DFT results

compound  symmetry  system  theory  remark  result  experiment
strontium zirconium titanium oxide (Sr2ZrTiO6)  No. 12  -  GGA-PBEsol  -  static relative permittivity 74  -
Ba3GeO5  No. 215  -  GGA-PBEsol  -  average volume per atom 19 A^3/atom  -
Ni-Au-Cu compound NiAuCu2  No. 160  -  EAM (force field)  -  compression modulus 128 GPa  -
W-Mo-Sn compound WMoSn  No. 139  (001) biaxial strain, ε = +1%  GGA-PBEsol  without LO-TO splitting  highest-frequency Γ mode without LO–TO splitting 248 cm^-1  -
Ti-Al compound Ti5Al2  No. 12  P = 3 GPa  HISS  -  calculated electronic band gap 0.0 eV  -
magnesium sulfide (MgS)  No. 186  -  r²SCAN  -  static relative permittivity 6  MgS (rock salt, Fm-3m): static permittivity 11
Ag4SSe3Sn2Te2  No. 1  -  r²SCAN  -  formation energy -0.2 eV per atom  -
AuCNO  No. 63  -  rev-vdW-DF2  -  lowest q = 0 optical phonon frequency ν_opt (minus sign if imaginary) 25.99 cm^-1  -
indium gallium phosphide (In2GaP3)  No. 156  -  HSE  -  calculated electronic band gap 1.4 eV  -
Rh-In compound RhIn2  No. 123  -  r2SCAN+rVV10  -  formation energy -0.4 eV per atom  -
Hg2Zn4S3Se3  P3m1  +2% uniaxial strain along [0001], other dimensions held  vdW-DF3-opt2  -  E(ε) − E(0) 2.616 meV/atom; uniaxial tensile stress (negative in compression) 2.167 GPa  -
MoPd4  I4/m  +2% biaxial strain in the (001) plane  MEAM (force field)  -  average volume per atom 15 A^3/atom  -
half-Heusler MnRhSb  -  -  r2SCAN+rVV10  -  net magnetic moment μ 1.2 μB per atom  saturation moment per atom 1.21 μB (C1_b half-Heusler)
AsIn2Ni4SbTi4  No. 82  -  r²SCAN  -  formation energy -0.6 eV per atom  -
ScHfRhZn  P4mm  -  PET-OMAD-S (machine-learned potential)  -  compression modulus 110 GPa  -
CMo2N3Zr2  No. 65  -  PET-OMat-S (machine-learned potential)  -  formation energy -0.8 eV per atom  -